Computed values

Q: What does HSE06 give for Sc substituting for Ti in TiS2 (I41/amd) (1 in 8)?
A: The calculated widest gap near the Fermi level is 0.311 eV and the calculated gap between filled and empty levels is 0.000 eV.
In experiments on undoped TiS2 (1T, P-3m1), the band gap is 0.17 eV.